Computed values

| crystal | space group | theory | remark | reciprocal of the direction-averaged inverse hole effective mass [mₑ] |
|---|---|---|---|---|
| yttrium cobaltite (YCoO3) | #167 | DFT-PBEsol | doubtful: the gap is so narrow that the bands may be inverted | 2.508 |